DFT results

Crystal & Space group & Functional & Remark & Energy of formation [eV/atom] \\
\hline
orthorhombic Cu$_{2}$MoSe$_{4}$ & No. 39 & LDA & doubtful: it includes the strain energy of another functional's geometry & 0.01 \\
orthorhombic NiAg$_{2}$Cu$_{5}$ & No. 47 & r2SCAN-L & doubtful: it includes the strain energy of another functional's geometry & 0.13 \\
triclinic AgPAsN & No. 1 & rMS-RPBEl & doubtful: it includes the strain energy of another functional's geometry & 0.22 \\
orthorhombic Pb$_{3}$STe$_{2}$ & No. 71 & r²SCAN & - & -0.53 \\
monoclinic HfZr$_{5}$N$_{5}$ & No. 12 & r²SCAN & - & -1.85 \\
tetragonal Ru$_{2}$NiGa$_{2}$ & No. 107 & LDA & doubtful: it includes the strain energy of another functional's geometry & -0.14 \\
monoclinic CaMg$_{5}$GaSn & No. 15 & PBEsol & - & -0.21 \\
LaLu5Ru4Ni2 & I4/mmm & PBEsol & - & -0.35 \\
Sc4AlC2Pb & P-6m2 & PBEsol & - & -0.57 \\
hexagonal MoPt$_{5}$ & No. 189 & PBEsol & - & -0.18 \\
monoclinic RuAu$_{2}$O$_{2}$F$_{4}$ & No. 12 & SOGGA & doubtful: it includes the strain energy of another functional's geometry & -0.80 \\
rhombohedral Ga$_{6}$AlN$_{3}$As$_{4}$ & No. 160 & PBEsol & - & -0.05 \\
monoclinic Ag$_{2}$HgSnS$_{2}$Se$_{2}$ & No. 8 & r2SCAN+D3(BJ) & doubtful: it includes the strain energy of another functional's geometry & -0.30 \\
tetragonal LaYMgAl & No. 99 & SCAN & doubtful: it includes the strain energy of another functional's geometry & -0.29 \\
cubic ZnPd$_{2}$Ag & No. 225 & PET-OMat-S (machine-learned potential) & - & -0.32 \\
Tl2NbBr6 & C2/m & PBEsol & - & -0.99 \\
CsAuHgO2 & Cmme & PBEsol & - & -0.61 \\
cubic Pd$_{3}$Sn & No. 225 & BEEF-vdW & - & -0.45 \\
hexagonal TlGaSSe & No. 186 & rev-vdW-DF2 & - & -0.35 \\
trigonal ZrTa$_{2}$S$_{2}$Se$_{4}$ & No. 156 & rev-vdW-DF2 & - & -1.03 \\
MgTaPd6 & P4/mmm & rev-vdW-DF2 & - & -0.52 \\
trigonal PtSnMoTe$_{6}$ & No. 156 & MS-PBEl & doubtful: it includes the strain energy of another functional's geometry & -0.12 \\
monoclinic B$_{3}$AlN$_{3}$Sb & No. 6 & PET-MAD-S 1.6 (machine-learned potential) & - & -0.37 \\
trigonal LaYCu$_{2}$O$_{4}$ & No. 164 & GAM & - & -2.06 \\